DFT results

F3 O3 Se1 Tl3 (space group #160) was studied in revPBE0, where its optical absorption threshold at 10 per micron equals 4.033 eV, its reflectance (589 nm) equals 11.45 %, its refractive index n (λ = 589 nm) equals 2.023, its extinction coefficient at 589 nm equals 0.000, its refractive index n (λ = 193 nm) equals 2.337 and its extinction coefficient at 193 nm equals 0.347.
Within r2SCANh, As1 Ir1 Te1 (space group #29) (uniaxial [010] strain of -1.5%) is found to have an optical absorption threshold at 10 per micron of 2.454 eV, a reflectance (589 nm) of 41.50 %, a refractive index n (λ = 589 nm) of 4.620, an extinction coefficient at 589 nm of 0.061, a refractive index n (λ = 193 nm) of 2.004 and an extinction coefficient at 193 nm of 2.823.